DFT results

| compound | space group | functional | remark | formation energy referenced to the P-62m phases of LaCO3F and YCO3F [meV per atom] |
|---|---|---|---|---|
| C3 F3 La2 O9 Y1 | Amm2 | HSE06 | doubtful: it includes the strain energy of another functional's geometry | 6.838 |